Calculated properties

zinc-blende ZnS in F-43m, vacancy of S next to a vacancy of S, charge +2; DFT (r2SCAN) (remark: such values missed their lab check, which had only other elements); ΔE_B(Zn 2p) w.r.t. perfect bulk (initial-state approx., 1 atom, 1.0 Å from defect center): 1.06 eV; ΔE_B(S 2p) w.r.t. perfect bulk (initial-state approx., 1 atom, 2.6 Å from defect center): 0.64 eV; ΔE_B(S 2p) w.r.t. perfect bulk (initial-state approx., 1 atom, 2.7 Å from defect center): 0.55 eV; ΔE_B(Zn 2p) w.r.t. perfect bulk (initial-state approx., 1 atom, 2.8 Å from defect center): 0.83 eV; initial-state Zn 2p core-level binding-energy shift relative to the perfect crystal (single atom 3.5 Å from the defect center, lower value of the 2 inequivalent sites at that distance): 0.94 eV; Zn 2p BE shift vs. defect-free bulk in the initial-state approximation (single atom 3.5 Å from the defect centre, higher-valued of 2 environments at this distance): 1.25 eV